| Crystal | Symmetry | System | Theory | Average DOS within approximately ±0.2 eV of the Fermi level [states/eV per atom] |
|---|---|---|---|---|
| YPt2Sn | P63/mmc | (10-10) facet, 11.7 Å slab | PBEsol | 0.492 |